Simulation summary

Ca adatom on a free-standing 1H-MoSe2 monolayer containing a single top-layer Se vacancy, transition state for permeation through the layer by r²SCAN+rVV10 => deformation energy of the sheet 5.49 eV
one He atom on free-standing graphene with a 21.8° tilt boundary of pentagons and heptagons, at the penetration transition state by r²SCAN+rVV10 => deformation energy of the sheet 0.59 eV, net spin moment 0.00 μB
one V atom on free-standing monolayer 1T-PtSe2 with two Se vacancies, one in each face and as close as they can be, at the transition state for passing through by r²SCAN+rVV10 => deformation energy of the sheet 1.66 eV
one Cs atom on free-standing monolayer 1H-WS2 with two S vacancies, one in each face and as close as they can be, at the transition state for passing through by r²SCAN+rVV10 => deformation energy of the sheet 7.47 eV
single Cr atom on free-standing ML 1H-WSe2 with one empty Se column, transition state for permeation through the layer by r²SCAN+rVV10 (remark: the top is a crossing of two electronic states) => deformation energy of the sheet 3.56 eV
single Pd atom on freestanding pristine monolayer HfS2 in the 1T phase, transition state for permeation through the layer by r²SCAN+rVV10 => deformation energy of the sheet 2.70 eV
1T-PtSe2 monolayer, free-standing, with one top-side Se point vacancy and one Mg atom, transition state for permeation through the layer by r²SCAN+rVV10 => deformation energy of the sheet 4.63 eV
one W atom on defect-free freestanding single-layer 1H-WSe2, transition state for permeation through the layer by r²SCAN+rVV10 => deformation energy of the sheet 2.94 eV
single K atom on a pristine 2D InSe sheet, one monolayer thick and freestanding, transition state for permeation through the layer by r²SCAN+rVV10 => deformation energy of the sheet 2.81 eV
individual Li atom on a free-standing 1H-WSe2 membrane with a defect cut from its upper face by removing one W and three Se atoms bonded to it, transition state for permeation through the layer by r²SCAN+rVV10 => deformation energy of the sheet 0.61 eV
one Mo atom on free-standing monolayer 1H-WSe2 with O in place of one Se of the upper face, at the transition state for passing through by r²SCAN+rVV10 => deformation energy of the sheet 2.72 eV
1T-HfS2 monolayer, free-standing, with one top-side S point vacancy and one Ti atom, transition state for permeation through the layer by r²SCAN+rVV10 => deformation energy of the sheet 4.06 eV
Ir single atom on defective free-standing 1H-WS2 monolayer with one missing W atom, transition state for permeation through the layer by r²SCAN+rVV10 (remark: a lower path may be missing) => deformation energy of the sheet 0.29 eV
one Pb atom on defect-free freestanding single-layer 1H-WSe2, transition state for permeation through the layer by r²SCAN+rVV10 => deformation energy of the sheet 7.63 eV
one In atom on defect-free freestanding single-layer 1H-MoS2, transition state for permeation through the layer by r²SCAN+rVV10 => deformation energy of the sheet 8.01 eV
one potassium atom on free-standing graphene with a six-atom hole (one ring) whose 6 rim atoms each carry one fluorine atom, transition state for permeation through the layer by r²SCAN+rVV10 => deformation energy of the sheet 1.98 eV
single W atom on free-standing ML 1H-MoS2 with one empty S column, transition state for permeation through the layer by r²SCAN+rVV10 => deformation energy of the sheet 4.12 eV
one W atom on free-standing monolayer h-BN with a single N vacancy, at the transition state for passing through by r²SCAN+rVV10 => deformation energy of the sheet 6.55 eV
Ga single atom on freestanding 1H-MoS2 (monolayer) with a 21.8° tilt grain boundary of 5-7 dislocation cores and S-S bonds, transition state for permeation through the layer by r²SCAN+rVV10 => deformation energy of the sheet 1.68 eV
lone palladium (Pd) atom on free-standing monolayer hexagonal BN with a single B vacancy whose 3 surrounding atoms are O-substituted, transition state for permeation through the layer by r²SCAN+rVV10 => deformation energy of the sheet 5.27 eV